compound  case  functional  remark  result
p(2×2) asymmetric-dimer reconstruction of clean Si(100)  Cl atom (bonded to Si of the surface; one of 2 alike) of reacted WOCl4 (split into Cl2OW (on Si) and 2 × Cl (on Si)), at a coverage of 0.85/nm²  PBEsol ΔSCF on r2SCAN+rVV10 geometries  not checked against measurements; other products may be lower  Cl 2p3/2 core-level shift (CLS) from the line of Cl bound to W in gas-phase WOCl$_4$ -2.03 eV
bare bixbyite In2O3(111)  Cl atom (bonded to 3 In of the surface) of reacted MoO2Cl2 (split into ClMoO2 (on In and O) and Cl (on In)), coverage 0.56 per nm²  r2SCAN ΔSCF on r2SCAN+rVV10 geometries  not checked against measurements; other products may be lower  Cl 2p3/2 core-level shift (CLS) from the line of Cl bound to Mo in gas-phase MoO$_2$Cl$_2$ -2.23 eV; initial-state part of BE(Cl 2p3/2) − BE(2p3/2 of Mo-bonded Cl in MoO$_2$Cl$_2$ gas) -0.70 eV; screening term in ΔE$_B$(Cl 2p3/2) relative to Mo-bound Cl in MoO$_2$Cl$_2$(g) -1.53 eV
NH$_2$/NH-terminated β-Si$_3$N$_4$(0001) with 6.0 NH$_2$ nm⁻² and 6.0 NH nm⁻²  Cl atom (in Cl3Si; bonded to Si; one of 3 alike) of the adsorbed product of the step N-H* + SiCl4 → N-SiCl3* + HCl, at a coverage of 0.67/nm²  PBEsol ΔSCF on r2SCAN+rVV10 geometries  not checked against measurements; the product may have lower forms  Cl 2p3/2 core-level shift (CLS) from the line of Cl bound to Si in gas-phase SiCl$_4$ -2.17 eV
amorphous InGaZnO$_4$ with a surface OH density of 6.9 nm⁻²  Cl atom (bonded to Si; Cl-Si 2.15 Å) of intact adsorbed SiHCl3, at a coverage of 0.86/nm²  PBEsol ΔSCF on r2SCAN+rVV10 geometries  not checked against measurements; one small patch, and a learned potential made the glass; the surface is metastable, as it has a lower form; at best metastable, as a reacted form is lower; a bond of the surface opens  Cl 2p3/2 core-level shift (CLS) from the line of Cl bound to Si in gas-phase SiHCl$_3$ -3.11 eV
clean NiSi(010) (Pnma setting, b the shortest axis)  Cl atom (bonded to Mo, and to Ni of the surface) of intact adsorbed MoOCl4, at a coverage of 0.89/nm²  r2SCAN ΔSCF on r2SCAN+rVV10 geometries  not checked against measurements; the thin slab distorts; the surface is metastable, as it has a lower form; at best metastable, as a reacted form is lower  Cl 2p3/2 XPS chemical shift referenced to Cl bonded to Mo in the free MoOCl$_4$ molecule after addition of the adsorbate-free surface's work function -2.76 eV; initial-state term of ΔE$_B$(Cl 2p3/2) relative to Cl attached to Mo in MoOCl$_4$ gas, after adding the work function Φ of the adsorbate-free surface -0.45 eV; final-state effect on the Cl 2p3/2 core-electron binding energy shift from Cl bonded to Mo in gaseous MoOCl$_4$, with energy scales aligned by adding the adsorbate-free surface's work function -2.31 eV
adsorbate-free Ru(0001)  Cl atom (bonded to 3 Ru of the surface) of reacted ClF3 (split into Cl (on Ru) and 3 × F (on Ru)), at a coverage of 0.99/nm²  RPBE ΔSCF on r2SCAN+rVV10 geometries  not checked against measurements; other products may be lower  work-function-corrected Cl 2p3/2 binding energy shift vs. Cl with 3 bonded F neighbours in ClF$_3$ vapour (Φ of the adsorbate-free surface added) -8.67 eV
bare Ir(111)  Cl atom (in Cl2Si; bonded to Si, and to Ir of the surface) of reacted Si2Cl6 (split into Cl2Si (on Ir), Cl3Si (on Ir) and Cl (on Ir)), coverage 0.98 per nm²  PBEsol ΔSCF on r2SCAN+rVV10 geometries  not checked against measurements; other products may be lower  Cl 2p3/2 XPS chemical shift referenced to Cl bonded to Si in the free Si$_2$Cl$_6$ molecule after addition of the adsorbate-free surface's work function -1.97 eV
hydroxylated (0001) surface of α-Al$_2$O$_3$ with a bridging OH density of 15.3 nm⁻²  Cl atom (bonded to Al; accepting 2 H bonds from O; one of 2 alike) of intact adsorbed AlMeCl2, at a coverage of 0.73/nm²  PBEsol ΔSCF on r2SCAN+rVV10 geometries  not checked against measurements  core-level Cl 2p3/2 binding-energy shift (relative to Cl bonded to Al in gaseous AlMeCl2) -2.46 eV
adsorbate-free W(110)  Cl atom (in Cl4Mo; bonded to Mo, and to W of the surface; one of 2 alike) of the adsorbed product of the step MoCl5 → MoCl4* + Cl*, at a coverage of 0.88/nm²  RPBE ΔSCF on r2SCAN+rVV10 geometries  not checked against measurements; the product may have lower forms  Cl 2p3/2 XPS chemical shift referenced to Cl bonded to H in the free HCl molecule after addition of the adsorbate-free surface's work function -3.76 eV
amorphous SiO$_2$ with a surface OH density of 4.1 nm⁻²  Cl atom (bonded to Si; accepting an H bond from O; one of 2 alike) of intact adsorbed SiCl2, at a coverage of 0.69/nm²  r2SCAN ΔSCF on r2SCAN+rVV10 geometries  not checked against measurements; one small patch, and a learned potential made the glass; the surface is metastable, as it has a lower form; at best metastable, as a reacted form is lower  Cl 2p3/2 core-level shift (CLS) from the line of Cl bound to Si in gas-phase SiCl$_2$ -1.31 eV; initial-state part of BE(Cl 2p3/2) − BE(2p3/2 of Si-bonded Cl in SiCl$_2$ gas) -0.61 eV; screening term in ΔE$_B$(Cl 2p3/2) relative to Si-bound Cl in SiCl$_2$(g) -0.70 eV
bare Rh(111)  Cl atom (in Cl4Nb; bonded to Nb) of reacted NbCl5 (split into Cl4Nb (on Rh) and Cl (on Rh)), coverage 1.01 per nm²  r2SCAN ΔSCF on r2SCAN+rVV10 geometries  not checked against measurements; other products may be lower  ΔE$_B$(Cl 2p3/2) vs. the mean for inequivalent Nb-bound Cl in NbCl$_5$(g) after adding the work function Φ of the adsorbate-free surface -2.68 eV; initial-state part of the Cl 2p3/2 shift (relative to Cl bonded to Nb in gaseous NbCl5, the mean over its unlike such atoms, after adding the adsorbate-free surface's work function) -0.72 eV; final-state (screening) part of the Cl 2p3/2 shift (relative to Cl bonded to Nb in gaseous NbCl5, the mean over its unlike such atoms, after adding the adsorbate-free surface's work function) -1.96 eV
clean C54-TiSi$_2$(001)  Cl atom (in Cl3Si; bonded to Si, and to Ti of the surface; one of 2 alike) of reacted SiCl4 (split into Cl3Si (on Si and Ti) and Cl (on Ti)), at a coverage of 0.64/nm²  RPBE ΔSCF on r2SCAN+rVV10 geometries  not checked against measurements; the thin slab distorts; the surface is metastable, as it has a lower form; other products may be lower  Cl 2p3/2 XPS chemical shift referenced to Cl bonded to Si in the free SiCl$_4$ molecule after addition of the adsorbate-free surface's work function -2.86 eV
hydroxylated ($\bar{1}$11) face of monoclinic-phase ZrO$_2$ bearing 4.5 bridging OH groups per square nanometer  Cl atom (in ClF; bonded to F, and to 2 O of the surface) of reacted ClF3 (split into ClF (on O) and 2 × F (on Zr)), at a coverage of 0.75/nm²  r2SCAN ΔSCF on r2SCAN+rVV10 geometries  not checked against measurements; other products may be lower; less sure, as electrons probably drifted into a level that the hole pulls down  chlorine 2p3/2 core-electron binding energy shift (ΔCEBE) from Cl bonded to 3 F in gaseous ClF$_3$ -4.90 eV; final-state component ΔE$_{final}$ of the Cl 2p3/2 shift from Cl bonded to 3 F in ClF$_3$ gas -2.76 eV
clean NiAl(110)  Cl atom (bonded to Al, and to Al of the surface) of intact adsorbed AlMe2Cl, at a coverage of 1.08/nm²  RPBE ΔSCF on r2SCAN+rVV10 geometries  not checked against measurements  core-level Cl 2p3/2 binding-energy shift (relative to Cl bonded to Al in gaseous AlMe2Cl, after adding the adsorbate-free surface's work function) -1.98 eV
adsorbate-free Cu(111)  Cl atom (in Cl5Si2; bonded to Si; Cl-Si 2.07 Å) of reacted Si2Cl6 (split into Cl5Si2 (on Cu) and Cl (on Cu)), at a coverage of 1.14/nm²  RPBE ΔSCF on r2SCAN+rVV10 geometries  not checked against measurements; other products may be lower  Cl 2p3/2 XPS chemical shift referenced to Cl bonded to Si in the free Si$_2$Cl$_6$ molecule after addition of the adsorbate-free surface's work function -2.11 eV
Si-terminated bare CoSi$_2$(111) surface (outermost trilayer Si-Co-Si)  Cl atom (in Cl2W; bonded to W, and to Si of the surface) of reacted WCl5 (split into Cl2W (on Co and Si), 2 × Cl (on Si) and Cl (on Co and Si)), at a coverage of 0.91/nm²  PBEsol ΔSCF on r2SCAN+rVV10 geometries  not checked against measurements; other products may be lower  Cl 2p3/2 XPS chemical shift referenced to Cl bonded to H in the free HCl molecule after addition of the adsorbate-free surface's work function -3.51 eV
bare AlN(10-10)  Cl atom (bonded to Al of the surface) of reacted SiCl4 (split into Cl3Si (on Al and N) and Cl (on Al)), coverage 1.08 per nm²  PBEsol ΔSCF on r2SCAN+rVV10 geometries  not checked against measurements; other products may be lower  Cl 2p3/2 core-level shift (CLS) from the line of Cl bound to Si in gas-phase SiCl$_4$ -3.08 eV
Mo(110)-(2×1)-O (θ = 1/2, 3-fold hollow sites)  Cl atom (bonded to 3 Mo of the surface) of reacted MoOCl4 (split into Cl3MoO (on Mo and O) and Cl (on Mo)), at a coverage of 0.89/nm²  RPBE ΔSCF on r2SCAN+rVV10 geometries  not checked against measurements; other products may be lower  Cl 2p3/2 XPS chemical shift referenced to Cl bonded to Mo in the free MoOCl$_4$ molecule after addition of the adsorbate-free surface's work function -1.84 eV
hydroxylated monoclinic HfO$_2$($\bar{1}$11) surface (2.3 terminal OH/nm², 2.3 bridging OH/nm²)  Cl atom (in Cl3Ti; bonded to Ti) of the adsorbed product of the step O-H* + TiCl4 → O-TiCl3* + HCl, at a coverage of 0.76/nm²  r2SCAN ΔSCF on r2SCAN+rVV10 geometries  not checked against measurements; the product may have lower forms  Cl 2p3/2 core-level shift (CLS) from the line of Cl bound to Ti in gas-phase TiCl$_4$ -2.82 eV; initial-state part of BE(Cl 2p3/2) − BE(2p3/2 of Ti-bonded Cl in TiCl$_4$ gas) -1.76 eV; screening term in ΔE$_B$(Cl 2p3/2) relative to Ti-bound Cl in TiCl$_4$(g) -1.06 eV
adsorbate-free Co(0001)  Cl atom (bonded to Si, and to Co of the surface) of intact adsorbed SiMe3Cl, at a coverage of 1.19/nm²  PBEsol ΔSCF on r2SCAN+rVV10 geometries  not checked against measurements; at best metastable, as a reacted form is lower  core-level Cl 2p3/2 binding-energy shift (relative to Cl bonded to Si in gaseous SiMe3Cl, after adding the adsorbate-free surface's work function) -0.63 eV
adsorbate-free Al(111)  Cl atom (bonded to Al of the surface) of the adsorbed product of the step MoCl5 → MoCl4* + Cl*, at a coverage of 0.91/nm²  PBEsol ΔSCF on r2SCAN+rVV10 geometries  not checked against measurements; the product may have lower forms  Cl 2p3/2 XPS chemical shift referenced to Cl bonded to H in the free HCl molecule after addition of the adsorbate-free surface's work function -5.20 eV